transition-state theory on optB88-vdW//r²SCAN+rVV10 predicts that the reaction [C2H5S]* + Ru(EtCp)2 → EtCp* + [C2H5S]Ru(EtCp) (Ru(EtCp)2 = bis(ethylcyclopentadienyl)ruthenium) at a full inhibitor layer of diethyl disulfide (bound by Et2S2 → 2 C2H5S*; 2.8 per nm²), less one molecule per cell, on bare TiN(100) (1.78 nm² cell, gas at 10 Pa) (remark: not checked against measurements; from a constrained structure, not a true saddle; the constraint may raise the top; with estimated vibrations) has a log10(net TOF / s⁻¹) at 150 °C, without competing reactions of -20.3, a log10(net TOF / s⁻¹) at 250 °C, without competing reactions of -16.4 and a log10(net TOF / s⁻¹) at 350 °C, without competing reactions of -13.8. transition-state theory on rev-vdW-DF2//r²SCAN+rVV10 predicts that the reaction CoCp(CO)2 → Co(C5H5)(CO)* + CO (CoCp(CO)2 = dicarbonyl(cyclopentadienyl)cobalt) at a full inhibitor layer of (dimethylamino)trimethylsilane (bound by SiMe3(NMe2) + H* → SiC3H9* + C2H7N; 2.8 per nm²), less one molecule per cell, on amorphous SiO2 with 4.1 OH per nm² (1.45 nm² cell, gas at 10 Pa) (remark: not checked against measurements; no saddle was found; one patch of a glass that a learned potential made; the products lie above the transition state; the slab has a lower form; with estimated vibrations) has a log10 of the reaction probability per impingement at T = 250 °C of -19.9. rev-vdW-DF2//r²SCAN+rVV10 gives the reaction MoO2Cl2 → MoO2Cl2* (between the inhibitors) at a full inhibitor layer of butanethiol (bound by BuSH → C4H9S* + ½ H2; 6.1 per nm²), less one molecule per cell, on bare tungsten(110) (surface cell area 1.48 nm²) (remark: not checked against measurements; the inhibitors move aside, over an unknown barrier; the reference layer relaxed to a lower form; the top may be a constrained point on the way into the layer) an apparent activation energy relative to the separated reactants of -0.52 eV. optB88-vdW//r²SCAN+rVV10 gives the reaction Hf(MeCp)2Me(OMe) → Hf(MeCp)2(OMe)* + Me* (Hf(MeCp)2Me(OMe) = methoxo(methyl)bis(methylcyclopentadienyl)hafnium) on Ru(0001) + (2×2)-O_hcp at θ = 1/4 (surface cell area 1.01 nm²) (remark: r2SCAN+rVV10 missed its lab check on barriers; a lower path may exist; crowded by its periodic images) an Ea from the adsorbed state of 0.13 eV and an apparent activation energy relative to the separated reactants of -1.39 eV. r²SCAN+rVV10 predicts that the reaction [C6H6N]* + WOCl4 → Cl* + [C6H6N]WOCl3 at a full inhibitor layer of aniline (bound by aniline + OH* → C6H6N* + H2O; 4.5 per nm²), less one molecule per cell, on amorphous Al₂O₃ with 7.2 OH/nm² (surface cell area 1.11 nm²) (remark: not checked against measurements; one patch of a glass that a learned potential made; the slab has a lower form) has a reaction energy to the fully separated products, referenced to the separated reactants of -0.37 eV. transition-state theory on HSE06-D3(BJ)//r²SCAN+rVV10 gives (cyclopentadienyl)tris(dimethylamido)hafnium adsorbed on 2×1-reconstructed Si(100) with both atoms of each dimer terminated by one Cl apiece (surface cell area 1.18 nm²) (remark: not checked against measurements; an electron probably moves on adsorption) a log10[k_des,mol (s⁻¹)] at 150 °C of 12.2. transition-state theory on r²SCAN+rVV10 gives bis(ethylcyclopentadienyl)ruthenium adsorbed on a full inhibitor layer of 1,3-diisopropylimidazol-2-ylidene (bound by IiPr → IiPr*; 1.3 per nm²), less one molecule per cell, on bare copper(111) (surface cell area 1.48 nm²) (remark: not checked against measurements; with estimated vibrations) an Arrhenius E_des for intact molecular desorption at 250 °C of 1.10 eV, a log10 of the pre-exponential factor for molecular desorption in s⁻¹ at 250 °C of 18.2, a log10[k_des,mol (s⁻¹)] at 150 °C of 5.1, a log10[k_des,mol (s⁻¹)] at 250 °C of 7.6 and a log10[k_des,mol (s⁻¹)] at 350 °C of 9.3. r²SCAN+rVV10 predicts that the reaction O-[C3H9Si]* + Ru(EtCp)2 → O-Ru(EtCp)* + [C3H9Si]EtCp (Ru(EtCp)2 = bis(ethylcyclopentadienyl)ruthenium) at a full inhibitor layer of (dimethylamino)trimethylsilane (bound by SiMe3(NMe2) + H* → SiC3H9* + C2H7N; 3.1 per nm²) on OH-covered m-HfO₂(1̄11) (terminal hydroxyls: 2.3 nm⁻², bridging hydroxyls: 2.3 nm⁻²) (surface cell area 1.31 nm²) (remark: not checked against measurements; from a constrained structure, not a true saddle) has an apparent activation energy relative to the separated reactants of 5.35 eV.